According to r2SCAN on r2SCAN+rVV10 geometries, a free-standing (001) film of 6 cation layers cut from tetragonal (P42/nmc) Hf0.5Zr0.5O2 (indexed on a 3.6 × 3.6 × 5.2 Å cell, Hf and Zr in alternate planes, with 1 × (O replaced by 2 F) on each face per 26 Å² cell) (remark: not checked against measurements; the film left that phase as it relaxed, and what it became depends on the search) has an excess energy per surface area (mean of both faces, relative to the crystal and free HF and H2O at 0 K) of -0.381 J/m², an energy relative to the bulk monoclinic (P21/c) phase and free HF and H2O at 0 K of 12.2 meV per cation, an energy change from the bare film (per O replaced by 2 F, taking up HF and giving off H2O, negative if favorable) of -2.892 eV and a magnitude of the difference between its faces' vacuum levels of 0.00 eV.
At the PBEsol on r2SCAN+rVV10 geometries level, a free-standing (001) film of 6 cation layers cut from polar orthorhombic (Pca21) ZrO2 (polar axis c, with 2 H2O taken up on each face per 27 Å² cell, faces named by its polarization as cut) (remark: not checked against measurements; the film left that phase as it relaxed, and what it became depends on the search) shows an excess energy per surface area (mean of both faces, relative to the crystal and free H2O at 0 K) of -0.257 J/m² and an energy relative to the bulk monoclinic (P21/c) phase and free H2O at 0 K of -19.1 meV per cation.
According to PBEsol on r2SCAN+rVV10 geometries, an unsupported (101) thin film of polar orthorhombic HfO2 (space group Pmn21) with a thickness of 8 metal-atom layers (indexed to lattice parameters 3.4, 5.1 and 3.8 Å, clean slab, sides designated by its bulk-truncated polarization) (remark: not checked against measurements; the film left that phase as it relaxed, and what it became depends on the search) has an excess energy per surface area (mean of both faces, relative to the crystal) of 1.643 J/m², an energy relative to the bulk monoclinic (P21/c) phase of 450.2 meV per cation and a vacuum level at the polarization's positive face minus that at its negative face of 0.06 eV.
At the LDA on r2SCAN+rVV10 geometries level, a wurtzite AlN (0001) slab model (space group P63mc, 2 cation layers, no substrate) (2×2 cell, with 3 × (OH⁻ added on the positive face and H⁺ added on the negative face) per 33 Å² cell, faces named by its polarization as cut) (remark: not checked against measurements; the film left that phase as it relaxed, and what it became depends on the search; the phase may yet survive in DFT) shows an excess energy per surface area (mean of both faces, relative to the crystal and free H2O at 0 K) of -0.332 J/m² and an energy relative to the bulk wurtzite (P63mc) phase and free H2O at 0 K of -172.7 meV per cation.